Calculated properties

## low quartz (SiO2), Au(Si) defect, μ_tot(q = -1) = 0 μB, μ_tot(q = -2) = 1 μB
r2SCAN results
remark: a lower electronic state was found; one vibration describes it poorly; such values missed their lab check
HR factor, q = -1, starting at the q = -2 geometry: 74
effective phonon energy ħΩ in charge state -1, along the -1/-2 configuration coordinate: 19 meV
HR factor, q = -2, starting at the q = -1 geometry: 100
effective phonon energy ħΩ in charge state -2, along the -1/-2 configuration coordinate: 18 meV
PL band width W(0 K) for hole capture by the -2 state: 0.49 eV

## monoclinic HfO2 (P21/c), Hg on Hf's site, net spin 1 μB at charge -3 and 0 μB at charge -4, in a metastable form at charge -4
HISS results
remark: one charge is never the lowest (negative U); one vibration describes it poorly; such values missed their lab check
HR factor, q = -3, starting at the q = -4 geometry: 130
effective phonon energy ħΩ in charge state -3, along the -3/-4 configuration coordinate: 14 meV
HR factor, q = -4, starting at the q = -3 geometry: 73
effective phonon energy ħΩ in charge state -4, along the -3/-4 configuration coordinate: 19 meV

## β-Si3N4 (P63/m), Bi on Si's site, net spin 1 μB at charge -2 and 0 μB at charge -3
DD-r2SCAN results
remark: it has rearranged away from the named sites; one vibration describes it poorly; such values missed their lab check
HR factor, q = -2, starting at the q = -3 geometry: 34
effective phonon energy ħΩ in charge state -2, along the -2/-3 configuration coordinate: 40 meV
HR factor, q = -3, starting at the q = -2 geometry: 20
effective phonon energy ħΩ in charge state -3, along the -2/-3 configuration coordinate: 42 meV
PL band width W(0 K) for hole capture by the -3 state: 0.47 eV